Simulation summary

bare AlN (101̄0) substrate, C atom (bonded to O and Mo, and to N of the surface; C-O 1.33 Å, C-Mo 2.22 Å, C-surface N 1.35 Å) of intact adsorbed Mo(CO)6, coverage 1.08 per nm² by r²SCAN ΔSCF on r²SCAN+rVV10 geometries (remark: not checked against measurements; a bond of the surface opens; less sure, as electrons probably drifted into a level that the hole pulls down) => core-level C 1s binding-energy shift (relative to C bonded to O and Mo in gaseous hexacarbonylmolybdenum) -2.54 eV, final-state (screening) part of the C 1s shift (relative to C bonded to O and Mo in gaseous hexacarbonylmolybdenum) -1.79 eV
hydroxylated bixbyite In2O3(111), with 3.4 bridging OH per nm², C atom (in C5HF6O2; bonded to 3 F and C; C-F 1.33 to 1.37 Å, C-C 1.54 Å) of reacted hexafluoroacetylacetone (enol) (split into C5HF6O2 (on In) and H (on O)), coverage 0.56 per nm² by HSE06 ΔSCF on r²SCAN+rVV10 geometries (remark: not checked against measurements; other products may be lower; less sure, as electrons probably drifted into a level that the hole pulls down) => core-level C 1s binding-energy shift (relative to C bonded to 3 F and C in gaseous Hhfac, 1.32, 1.34, 1.35 and 1.54 Å from its heavy neighbours) -1.69 eV
clean Co(0001), C atom (bonded to 3 C and Pt) of intact adsorbed Pt(MeCp)Me3, coverage 1.19 per nm² by r²SCAN ΔSCF on r²SCAN+rVV10 geometries (remark: not checked against measurements; at best metastable, as a reacted form is lower) => core-level C 1s binding-energy shift (relative to C bonded to 3 C and Pt in gaseous Pt(MeCp)Me3, after adding the adsorbate-free surface's work function) -0.36 eV, initial-state part of the C 1s shift (relative to C bonded to 3 C and Pt in gaseous Pt(MeCp)Me3, after adding the adsorbate-free surface's work function) 1.65 eV, final-state (screening) part of the C 1s shift (relative to C bonded to 3 C and Pt in gaseous Pt(MeCp)Me3, after adding the adsorbate-free surface's work function) -2.01 eV
α-quartz SiO₂(101̄0) with 7.6 vicinal OH/nm², C atom (in C5H16NSi, which has no bond to the surface; bonded to 3 H and Si; C-Si 1.85 Å; one of 2 alike) of reacted SiMe3(NMe2) (turned into C5H16NSi (with H from the slab, with no bond to the surface)), coverage 0.76 per nm² by PBEsol ΔSCF on r²SCAN+rVV10 geometries (remark: not checked against measurements; other products may be lower) => core-level C 1s binding-energy shift (relative to C bonded to 3 H and Si in gaseous SiMe3(NMe2)) 0.67 eV
clean W(110), C atom (bonded to 3 H and Al) of intact adsorbed AlMe2(OiPr), coverage 0.88 per nm² by PBEsol ΔSCF on r²SCAN+rVV10 geometries (remark: not checked against measurements; at best metastable, as a reacted form is lower) => core-level C 1s binding-energy shift (relative to C bonded to 3 H and Al in gaseous AlMe2(OiPr), after adding the adsorbate-free surface's work function) -1.25 eV
amorphous Ta2O5 with 4.7 OH per nm², C atom (in C6H15O3Ti; bonded to H, O and 2 C; one of 2 alike) of the adsorbed product of the step O-Ti(OiPr)3* + H2O → O-Ti(OH)(OiPr)2* + iPrOH (earlier: Ti(OiPr)4 binds at O-H and loses OiPr as iPrOH), coverage 0.79 per nm² by r²SCAN ΔSCF on r²SCAN+rVV10 geometries (remark: not checked against measurements; one small patch, and a learned potential made the glass; the surface is metastable, as it has a lower form; the product may have lower forms) => core-level C 1s binding-energy shift (relative to C bonded to H, O and 2 C in gaseous Ti(OiPr)4) -0.93 eV, initial-state part of the C 1s shift (relative to C bonded to H, O and 2 C in gaseous Ti(OiPr)4) 0.00 eV, final-state (screening) part of the C 1s shift (relative to C bonded to H, O and 2 C in gaseous Ti(OiPr)4) -0.93 eV
amorphous HfO₂ surface with OH at an areal density of 6.7 nm⁻², C atom (bonded to 2 H and 2 C; one of 2 alike) of intact adsorbed BuNH2, coverage 0.84 per nm² by PBEsol ΔSCF on r²SCAN+rVV10 geometries (remark: not checked against measurements; one small patch, and a learned potential made the glass) => core-level C 1s binding-energy shift (relative to C bonded to 2 H and 2 C in gaseous BuNH2, a mean over 2 such atoms) -0.92 eV
pristine Si₀.₅Ge₀.₅(100) with buckled dimers in a p(2×2) arrangement, C atom (in C2H5; bonded to 2 H and C, and to Si of the surface) of reacted GaEt3 (split into C4H10Ga (on Ge) and C2H5 (on Si)), coverage 0.82 per nm² by HSE06 ΔSCF on r²SCAN+rVV10 geometries (remark: not checked against measurements; one random arrangement of the alloy; other products may be lower) => core-level C 1s binding-energy shift (relative to C bonded to 2 H, C and Ga in gaseous GaEt3) -0.67 eV
(2×2) phase of fcc-site O on Pt(111) at 1/4 ML coverage, C atom (in C9H15Pt; bonded to H, 2 C and Pt, and to Pt of the surface) of the adsorbed product of the step Pt(MeCp)Me3 → C9H15Pt* + H* (Pt(MeCp)Me3 dissociates at a C-H bond of the ring's methyl), coverage 0.94 per nm² by PBEsol ΔSCF on r²SCAN+rVV10 geometries (remark: not checked against measurements; the program warned about the relaxation's electronic state; the product may have lower forms) => core-level C 1s binding-energy shift (relative to C bonded to H, 2 C and Pt in gaseous Pt(MeCp)Me3, C-C 1.43 Å, C-Pt 2.33 Å, after adding the adsorbate-free surface's work function) -0.04 eV
bare (0001) face of beta-Si₃N₄, C atom (in C2F2; bonded to C and F, and to Si of the surface) of reacted hexafluorobutadiene (split into C2F3 (on N and Si), C2F2 (on N and Si) and F (on Si)), coverage 0.67 per nm² by PBEsol ΔSCF on r²SCAN+rVV10 geometries (remark: not checked against measurements; the surface is metastable, as it has a lower form; other products may be lower) => core-level C 1s binding-energy shift (relative to C bonded to 2 C and F in gaseous C4F6) -2.65 eV
cubic diamond (C), (As_C–Mg_C) defect complex, charge +1, atom: C with 3 C at 1.48 to 1.65 Å, 1 Mg at 1.84 Å and 1 As at 2.32 Å, 1.8 Å from the defect by HSE06 ΔSCF on r²SCAN geometries (remark: such values missed their lab check; one k-point can split like atoms by about 0.3 eV) => core-level C 1s binding-energy shift (relative to the perfect crystal) -0.83 eV
bare RuAl (110) substrate, C atom (in C12H13Ru; bonded to H and 2 C, and to Ru of the surface; one of 2 alike) of reacted (benzene)(1,3-cyclohexadiene)ruthenium (split into C12H13Ru (on Al and Ru) and H (on Ru)), coverage 1.00 per nm² by RPBE ΔSCF on r²SCAN+rVV10 geometries (remark: not checked against measurements; other products may be lower) => core-level C 1s binding-energy shift (relative to C bonded to H, 2 C and Ru in gaseous Ru(C6H6)(chd), a mean over 6 such atoms, after adding the adsorbate-free surface's work function) -1.40 eV
hydroxylated wurtzite ZnO(0001), with 5.6 bridging OH per nm², C atom (bonded to 3 H and C; one of 2 alike) of intact adsorbed iPrOH, coverage 0.92 per nm² by r²SCAN ΔSCF on r²SCAN+rVV10 geometries (remark: not checked against measurements; the slab has an unscreened polarization field; at best metastable, as a reacted form is lower; a bond of the surface opens) => core-level C 1s binding-energy shift (relative to C bonded to 3 H and C in gaseous iPrOH, a mean over 2 such atoms) -1.82 eV, initial-state part of the C 1s shift (relative to C bonded to 3 H and C in gaseous iPrOH, a mean over 2 such atoms) -0.68 eV, final-state (screening) part of the C 1s shift (relative to C bonded to 3 H and C in gaseous iPrOH, a mean over 2 such atoms) -1.14 eV
bare Cu(111), C atom (bonded to 3 H and C; C-C 1.52 Å; one of 2 alike) of intact adsorbed Ti(OiPr)4, coverage 0.67 per nm² by PBEsol ΔSCF on r²SCAN+rVV10 geometries (remark: not checked against measurements; the hole is probably overscreened in this small cell; a charge-transfer final state, so the main line may lie higher) => core-level C 1s binding-energy shift (relative to C bonded to 3 H and C in gaseous Ti(OiPr)4, after adding the adsorbate-free surface's work function) 1.08 eV
clean Al(111), C atom (bonded to 3 H and N; one of 2 alike) of intact adsorbed SiH3(NMe2), coverage 0.91 per nm² by PBEsol ΔSCF on r²SCAN+rVV10 geometries (remark: not checked against measurements; the hole is probably overscreened in this small cell) => core-level C 1s binding-energy shift (relative to C bonded to 3 H and N in gaseous SiH3(NMe2), after adding the adsorbate-free surface's work function) -1.04 eV
clean Ti(0001), C atom (in CO; bonded to O, and to 3 Ti of the surface) of the adsorbed product of the step CoCp(CO)2 → Co(C5H5)(CO)* + CO*, coverage 0.84 per nm² by r²SCAN ΔSCF on r²SCAN+rVV10 geometries (remark: not checked against measurements; the product may have lower forms) => core-level C 1s binding-energy shift (relative to C bonded to O and Co in gaseous CoCp(CO)2, after adding the adsorbate-free surface's work function) -4.69 eV, initial-state part of the C 1s shift (relative to C bonded to O and Co in gaseous CoCp(CO)2, after adding the adsorbate-free surface's work function) -0.99 eV, final-state (screening) part of the C 1s shift (relative to C bonded to O and Co in gaseous CoCp(CO)2, after adding the adsorbate-free surface's work function) -3.70 eV